| formula | symmetry | theory | result |
|---|---|---|---|
| Rb2TaAgPo4 | C2 | r2SCAN+rVV10, from the elastic constants | polycrystalline longitudinal sound velocity 1.89 km/s; polycrystalline shear wave velocity v_s 0.90 km/s; Debye temperature θ_D calculated from elastic constants 85 K |
| KPdRhF6 | Pmmm | r2SCAN meta-GGA | atomic volume 15.7 Å^3/atom |